{"formula": "(101)-oriented α-cristobalite SiO2 with a single-silanol surface concentration of 4.9 × 10¹⁴ cm⁻²", "case": "adsorbed product of the step O-Hf(C5H5)(NMe2)2* + H2O → O-Hf(NMe2)2(OH)* + CpH (earlier: HfCp(NMe2)3 binds at O-H and loses NMe2 as HNMe2), surface coverage 0.61 nm⁻²", "xc": "r²SCAN on r²SCAN+rVV10 geometries", "remark": "the product may have lower forms", "adsorption-induced vacuum level shift ΔE_vac (relative to the surface without adsorbate) [eV]": -0.62}